DFT-r2SCAN predicts that an O vacancy with added N near the interface of amorphous Al2O3 on amorphous InGa3Zn2O8 (4.9 Å into the amorphous InGa3Zn2O8 from interface 1) (remark: one site in one model; shallow levels aren't counted; includes a wider rearrangement of the stack) has a stable charge state q at E_F = E_V (amorphous InGa₃Zn₂O₈) of 3 e and a most stable charge state when E_F lies at the CBM of a-InGa₃Zn₂O₈ of -1 e.